Calculated properties

Calculations on CrSeCl (Pmmn) with r2SCAN (remark: the magnetic order is undecided) yield a magnetic moment of 1.0 Bohr magnetons per atom.
Calculations on CuAuI2 (C2/m) with r2SCAN+rVV10 yield a magnetic moment of 0.0 Bohr magnetons per atom.
Calculations on CuMnMoO5 (C2/c) with r2SCAN+U yield a magnetic moment of 0.0 Bohr magnetons per atom.
With HSE06, we obtain for YTlSe2 (P-3m1) a magnetic moment of 0.0 Bohr magnetons per atom.
Calculations on NiPtO4H2 (Fdd2) with r2SCAN yield a magnetic moment of 0.0 Bohr magnetons per atom.
With r2SCAN, we obtain for Ti3Mn3O8 (R-3m) a magnetic moment of 0.2 Bohr magnetons per atom.
Calculations on UPtGe (P63mc) with r2SCAN yield a magnetic moment of 0.0 Bohr magnetons per atom.
Calculations on RuZrSiAs (P4/nmm) with r2SCAN yield a magnetic moment of 0.0 Bohr magnetons per atom.
With r2SCAN, we obtain for Ba3LaTa3O12 (R3m) a magnetic moment of 0.0 Bohr magnetons per atom.
With r2SCAN+rVV10, we obtain for NiMn2P (P4/nmm) a magnetic moment of 0.4 Bohr magnetons per atom.
With r2SCAN, we obtain for Mn4Co4N (P4/mmm) (remark: the magnetic order is undecided) a magnetic moment of 1.2 Bohr magnetons per atom.
Calculations on SnLa3LiS7 (P63) with r2SCANh yield a magnetic moment of 0.0 Bohr magnetons per atom.
Calculations on TcHgCs2Br6 (Fm-3m) with r2SCAN yield a magnetic moment of 0.0 Bohr magnetons per atom.
Calculations on SnGaSr (P63/mmc) with r2SCAN yield a magnetic moment of 0.0 Bohr magnetons per atom.
With r2SCAN, we obtain for Cr2ZnTeSe3 (Imm2) a magnetic moment of 0.0 Bohr magnetons per atom.
Calculations on Ga6Fe6Sc (P6/mmm) with r2SCAN (remark: the magnetic order is undecided) yield a magnetic moment of 0.0 Bohr magnetons per atom.
Calculations on UYAs2 (R-3m) with r2SCAN yield a magnetic moment of 0.0 Bohr magnetons per atom.
With r2SCAN, we obtain for NbRuSrO6 (P-31m) a magnetic moment of 0.0 Bohr magnetons per atom.
With r2SCAN+U, we obtain for Mn3F8 (C2/m) a magnetic moment of 0.0 Bohr magnetons per atom.
With r2SCAN, we obtain for LaPdZn (P-62m) a magnetic moment of 0.0 Bohr magnetons per atom.
Calculations on Co8Mn3ScSi4 (Pm-3m) with r2SCAN yield a magnetic moment of 1.0 Bohr magnetons per atom.
With r2SCAN, we obtain for CdNa2O2 (C2/c) a magnetic moment of 0.0 Bohr magnetons per atom.
With r2SCAN, we obtain for samarium orthoborate (SmBO3) (P-1) (remark: 4f moments left out) a magnetic moment of 0.0 Bohr magnetons per atom.
With r2SCAN, we obtain for Ir3Ru3Th2B4 (P6/mmm) (remark: the magnetic order is undecided) a magnetic moment of 0.0 Bohr magnetons per atom.
Calculations on NH4CoF3 (I4/mcm) with r2SCAN+rVV10 yield a magnetic moment of 0.0 Bohr magnetons per atom.
Calculations on Os3Cr2O10 (P42/mnm) with r2SCAN+U yield a magnetic moment of 0.2 Bohr magnetons per atom.
With r2SCAN+D3, we obtain for Ta3SBr7 (Cm) a magnetic moment of 0.0 Bohr magnetons per atom.
Calculations on B1 thallium monochloride with HSEsol yield a magnetic moment of 0.0 Bohr magnetons per atom.
Calculations on Ba3BiN (Pm-3m) with PBE yield a magnetic moment of 0.0 Bohr magnetons per atom.
Calculations on BiAu6NaCs2 (Fm-3m) with r2SCAN yield a magnetic moment of 0.0 Bohr magnetons per atom.
With PBE, we obtain for Fe2Li5H13 (R-3) a magnetic moment of 0.0 Bohr magnetons per atom.
Calculations on Cr4CN2Cl2 (P-3m1) with r2SCAN+rVV10 yield a magnetic moment of 0.0 Bohr magnetons per atom.